gas-phase reaction CH3CH2NHCH3 → CH3CH2NH + CH3 by r²SCAN-D4//PBE0-D3(BJ) (remark: not checked against measurements) -> molar reaction enthalpy at 298 K 303.3 kJ mol⁻¹
the gas-phase reaction CdEt → Cd + Et by ωB97M-V//PBE0-D3(BJ) in PySCF -> enthalpy of bond dissociation at 298 K 24.7 kJ mol⁻¹
TiN in Fm-3m, under a constant hydrostatic pressure of 4 GPa, in tension along [111], other stresses relaxed, stress and strain counted from the hydrostatic state by r2SCAN meta-GGA (remark: past the first instability in r2SCAN) -> length of the most stretched Ti–N bond at 32.5% tensile strain 2.306 angstrom, length of the most stretched Ti–N bond at 35% tensile strain 2.326 angstrom, length of the most stretched Ti–N bond at 37.5% tensile strain 2.347 angstrom, length of the most stretched Ti–N bond at 40% tensile strain 2.367 angstrom, length of the most stretched Ti–N bond at 42.5% tensile strain 2.387 angstrom, length of the most stretched Ti–N bond at 45% tensile strain 2.407 angstrom
free-standing HfO$_2$ slab (parent phase: polar orthorhombic Pca21, orientation: (001), cation layers: 6), polar axis c, 1×2 cell, with 2 × (OH⁻ added on the positive face and H⁺ added on the negative face), doped with 2 Al for Hf and 1 O vacancy per 52 Å² cell, dopants in the outermost cation layer at the polarization's negative face by LDA on r²SCAN+rVV10 geometries (remark: not checked against measurements) -> energy to dissolve Al from α-alumina, with the displaced host cations forming monoclinic HfO$_2$ 0.047 eV per Al
gaseous Ru(CO)4(NH3), name: amminetetracarbonylruthenium by binary-encounter-Bethe (BEB) theory on Hartree-Fock orbitals with an ωB97M-V threshold (remark: not checked against measurements; Hartree-Fock's electronic state may differ from DFT's) -> σ$_{max}$ (total electron-impact ionization) 18.7 Å², electron energy at the ionization cross section maximum 90 eV
the gas-phase reaction Al(CH3)3 + Si(OH)(NH2)3 → Al(OSi(NH2)3)(CH3)2 + CH4, second reactant: a molecular model of a silanol on nitride; surface modeled: silicon nitride by ωB97M-V//ωB97X-D3(BJ) (remark: not checked against measurements; the new group bends back onto the metal, which a surface may not allow) -> ΔH of reaction at 298 K -207.7 kJ mol⁻¹, ΔG of reaction at 100 °C and 1 bar -187.4 kJ mol⁻¹, ΔG of reaction at 200 °C and 1 bar -181.9 kJ mol⁻¹, ΔG of reaction at 300 °C and 1 bar -176.1 kJ mol⁻¹, ΔG of reaction at 400 °C and 1 bar -170.3 kJ mol⁻¹
ZnO (P63mc) at a doping level of 1.2×10²¹ cm⁻³ (2.78% substitution of Zn by Ge), periodic array of neutral dopants, at the undoped r2SCAN lattice, no spin-orbit coupling by HSE06 on r²SCAN geometries (remark: not checked against measurements) -> penetration of the Fermi level into the conduction band of the impurity-free host with as many electrons in a uniform positive background 1.751 eV
bilayer of α-In2Se3-type Ga2Se3 (fourfold side down) on α-In2Se3-type Ga2Se3 (fourfold side up) in AcBbA BaAcB stacking, sites lettered from the bottom, anions in capitals by r²SCAN+rVV10 (remark: not checked against measurements) -> d$_{int}$ (distance between the layers' facing atomic planes) 3.315 angstrom, interlayer breathing frequency ω$_{LB}$ in the rigid-layer model 22.9 1/cm
Mg adatom on suspended graphene with a double vacancy in which 4 of the edge carbons are substituted by O, where it lands, in a periodic sheet of 70 atoms by r²SCAN+rVV10 -> work function on the adatom side of the sheet 3.90 eV
HfO$_2$ over a SiO$_2$ interfacial layer on Si(110), Si dangling bond (backed by three Si, a centre of the Pb family) near the interface, 0.7 Å into the Si from interface 1, the upper (110) face of Si against SiO2, total charge 0, reaction: Si• + H2 → Si-H + H by RPBE (remark: one path at one site in one model; the same calculation in HSE06 missed its lab check) -> formation energy of the initial state from the neutral dangling bond and gas-phase H$_2$ 0.47 eV, ΔE$_{rxn}$ (separated reactants → separated products) 1.35 eV
hydroxylated monoclinic ZrO2(-111), with 4.5 bridging OH per nm², reaction MoCl5 → MoCl4* + Cl* at a full inhibitor layer of (dimethylamino)trimethylsilane (bound by SiMe3(NMe2) + H* → SiC3H9* + C2H7N; 3.0 per nm²), 1.33 nm² cell, gas at 10 Pa by transition-state theory on optB88-vdW//r²SCAN+rVV10 (remark: not checked against measurements; from a constrained structure, not a true saddle; the top may be a constrained point on the way into the layer; with estimated vibrations) -> log10 of the forward rate constant from the adsorbed state (s⁻¹) at 400 °C 2.9
amorphous SiO$_2$ surface bearing 4.1 OH groups per nm², reaction O-H* + Ru(tmm)(CO)3 → O-Ru(CO)3(tmm·H)* (Ru(tmm)(CO)3 = tricarbonyl(trimethylenemethane)ruthenium) at a full inhibitor layer of benzotriazole (bound by benzotriazole + OH* → C6H4N3* + H2O; 2.1 per nm²), 1.45 nm² cell by ωB97M-V//r²SCAN+rVV10 (remark: not checked against measurements; one patch of a glass that a learned potential made; the slab has a lower form) -> TS energy relative to separated reactants 0.58 eV, transition-state energy relative to the adsorbed state 1.46 eV, TS energy on the inhibited surface relative to that on the uninhibited surface, each at its best site 0.45 eV, ΔE$_r$ for forming the adsorbed products from the non-interacting reactants -0.95 eV